First-principles data

compound	space group	system	functional	Seebeck coefficient at 900 K (doping 1e+18 per cm³) [μV/K]	Seebeck coefficient at 900 K (doping 1e+19 per cm³) [μV/K]	Seebeck coefficient at 900 K (doping 1e+20 per cm³) [μV/K]	Seebeck coefficient at 900 K (doping 1e+21 per cm³) [μV/K]
cubic Bi1 Pr1	No. 225	electrons	HSE	-10	-10	-12	-26
tetragonal Ge1 O4 Zr1	No. 141	holes	HSE06+SOC	858	659	461	265
hexagonal As4 K1 N3 O6	No. 191	electrons	r2SCAN+SOC	-616	-420	-241	-132
tetragonal O7 Pb3 Ti2	No. 139	holes	r2SCAN+SOC	658	460	265	108